Computed values

| compound | symmetry | case | theory | surface energy [J/m2] |
|---|---|---|---|---|
| Ba1 Hf2 O7 S1 Sr3 | Cmmm | (010) face | r²SCAN | 1.12 |